DFT results

hydroxylated monoclinic ZrO2 (001) slab, 7.5 bridging OH per nm², 5.6 OH per nm² replaced by Cl, 1.07 nm² slab cell / r²SCAN+rVV10 / mean net atomic charge (Bader) before modification, surface Zr that gains 1 added Cl neighbours 2.67 e / ⟨q_Bader⟩ after modification, surface Zr coordinated by 1 added Cl 2.64 e / initial mean bond distance to back-bonded O neighbours, intact bonds, for surface Zr that takes up 1 added Cl 2.165 angstrom / average backbond length to O after the modification for surface Zr bound to 1 of the added Cl (intact backbonds only) 2.124 angstrom